Computed values

Formula; Symmetry; Case; Theory; m_h* (harmonic average over directions) [m_e]
CH2ClI; No. 33; -0.5% isotropic strain within the (001) plane; DFT-LDA; 2.628
PtSn2S6; No. 12; at 6 GPa; r²SCAN+D3(BJ); 0.532